{"compound": "GaSb", "space_group": "F-43m", "system": "recoiling Sb atom, bonded to 4 Ga, 144-atom cell at 0 K, kicked about 3° off [100], 52° from pointing at a bonded neighbour, on a line that passes 2.0 Å from the Ga atom 4.7 Å ahead", "method": "r2SCAN molecular dynamics", "remark": "not checked against measurements; the atoms were still rearranging at a trajectory's end; from the kinematics of one head-on collision with a free atom", "kinematic threshold energy E_th of incident Xe ions for any lasting lattice damage [eV]": 12.5, "E_min of electrons to transfer E_d (any surviving defect) [keV]": 474}
{"compound": "WSe2", "system": "Se primary knock-on atom (PKA), 2H polytype, 3-fold W-coordinated, 150-atom supercell at 0 K, r2SCAN+rVV10 lattice constants, recoil ~3° off a bond axis, pointing towards that neighbour, 3° from the nearest bond direction, 46° from the c axis, impact parameter 0.1 Å to the W atom 2.5 Å ahead", "method": "r2SCAN molecular dynamics", "remark": "not checked against measurements; from the kinematics of one head-on collision with a free atom", "kinematic threshold energy E_th of incident Xe ions for any lasting lattice damage [eV]": 36.5, "E_min of electrons to transfer E_d (any surviving defect) [keV]": 721}
{"compound": "InGaZnO4", "system": "recoiling O atom, layered, Ga/Zn-ordered structure, axes b < a < c, bonded to 1 Ga and 3 In, 182-atom cell at 0 K, kicked about 3° off [-100], 28° from pointing at a bonded neighbour, on a line that passes 1.1 Å from the In atom 2.0 Å ahead", "method": "r2SCAN molecular dynamics", "remark": "this method missed its lab check in oxides; may be off, as a trajectory didn't conserve energy well; may depend on the k-points and the cell's size; from the kinematics of one head-on collision with a free atom", "kinematic threshold energy E_th of incident Xe ions for any lasting lattice damage [eV]": 55.8, "E_min of electrons to transfer E_d (any surviving defect) [keV]": 139}
{"compound": "GaP", "space_group": "No. 216", "system": "Ga primary knock-on atom (PKA), PKA bonded to 4 P, 144-atom supercell, 0 K, recoil along [0.27 -0.77 1], 48° from the direction to a bonded neighbor, impact parameter 0.9 Å relative to the Ga atom 3.8 Å ahead", "method": "r2SCAN molecular dynamics", "remark": "not checked against measurements; from the kinematics of one head-on collision with a free atom", "kinematic threshold energy E_th of incident Xe ions for any lasting lattice damage [eV]": 13.8, "E_min of electrons to transfer E_d (any surviving defect) [keV]": 306}